Calculated properties

low-density amorphous InGaZnO4 (4.75 g/cm³), O atom (bonded to 1 In, 1 Ga and 1 Zn; 2.88 Å from the defect) at interstitial H (charge -1; as H on metal; nearest metals Zn at 1.6 Å, In at 2.5 Å, Zn at 2.7 Å, Zn at 3.0 Å and In at 3.1 Å) by HSE06 on r2SCAN geometries (remark: such values missed their lab check; a learned potential made the glass; usually not the lowest form at this charge; includes a lasting rearrangement of the glass) -> electric quadrupole coupling constant C_Q of the O-17 nucleus 4.32 MHz
amorphous indium-gallium oxide (2:1 In:Ga), O atom (bonded to 3 In and 1 Ga; 3.28 Å from the defect) at an O vacancy holding one H (charge -1; as H on metal; the missing O was bonded to 2 In and 1 Ga; nearest metals In at 1.4 Å, In at 1.9 Å, Ga at 2.2 Å, In at 3.4 Å and In at 3.4 Å) by LAK on r2SCAN geometries (remark: such values missed their lab check; a learned potential made the glass; metals trap two of the electrons, and in HSE06 such forms are almost never as stable as charge +1) -> electric quadrupole coupling constant C_Q of the O-17 nucleus 2.39 MHz
a-In–Ga–Zn–O with cation ratio In:Ga:Zn = 2:1:1, O atom (neighbours Ga at 1.82 Å (which has 4 O), Zn at 1.94 Å (3 O), Zn at 1.95 Å (5 O); 2.73 Å from the defect) at interstitial H (charge -1; as H on metal; nearest metals Zn at 1.6 Å, Ga at 1.8 Å, In at 3.0 Å, In at 3.2 Å and Zn at 3.3 Å) by LAK on r2SCAN geometries (remark: such values missed their lab check; a learned potential made the glass; usually not the lowest form at this charge) -> electric quadrupole coupling constant C_Q of the O-17 nucleus 5.21 MHz, EFG asymmetry parameter η 0.12
amorphous In-Ga-Zn oxide (In:Ga:Zn = 1:2:1), O atom (bonded to 2 In and 1 Ga; 2.68 Å from the defect) at interstitial H (charge -1; as a hydroxyl; nearest metals Zn at 2.3 Å, Zn at 2.4 Å, Ga at 2.5 Å, In at 2.7 Å and In at 3.0 Å) by LAK on r2SCAN geometries (remark: such values missed their lab check; a learned potential made the glass; metals trap two of the electrons, and in HSE06 such forms are almost never as stable as charge +1) -> electric quadrupole coupling constant C_Q of the O-17 nucleus 4.09 MHz
am-In2O3, O atom (bonded to 4 In; 3.63 Å from the defect) at an O vacancy (charge +2; the missing O was bonded to 4 In; nearest metals In at 2.1 Å, In at 2.2 Å, In at 2.3 Å, In at 2.7 Å and In at 3.5 Å) by r2SCAN (remark: such values missed their lab check; a learned potential made the glass; the structure isn't a minimum in HSE06; includes a lasting rearrangement of the glass) -> electric quadrupole coupling constant C_Q of the O-17 nucleus 2.98 MHz, EFG asymmetry parameter η 0.27
a-In–Ga–Zn–O with cation ratio In:Ga:Zn = 1:3:6, O atom (bonded to 2 Ga and 1 Zn; 3.42 Å from the defect) at an O vacancy (charge 0; the missing O was bonded to 1 Ga and 3 Zn; nearest metals Zn at 1.5 Å, Zn at 1.6 Å, Zn at 1.9 Å, Ga at 2.6 Å and Zn at 3.1 Å) by HSE06 on r2SCAN geometries (remark: such values missed their lab check; a learned potential made the glass; includes a lasting rearrangement of the glass) -> electric quadrupole coupling constant C_Q of the O-17 nucleus -4.65 MHz
amorphous indium-zinc oxide (1:2 In:Zn), O atom (bonded to 1 In and 3 Zn at 1.99 to 2.33 Å), defect-free, quenched sample 1 by r2SCAN with semicore states (remark: such values missed their lab check; a learned potential made the glass) -> electric quadrupole coupling constant C_Q of the O-17 nucleus -2.49 MHz
amorphous indium-zinc oxide (1:3 In:Zn), O atom (bonded to 2 In and 2 Zn; to 2 In and 1 Zn without the defect; 2.93 Å from the defect) at interstitial H (charge -1; as H on metal; nearest metals Zn at 1.7 Å, In at 1.9 Å, Zn at 2.6 Å, Zn at 2.8 Å and Zn at 3.2 Å) by HSE06 on r2SCAN geometries (remark: such values missed their lab check; a learned potential made the glass; usually not the lowest form at this charge) -> electric quadrupole coupling constant C_Q of the O-17 nucleus 4.38 MHz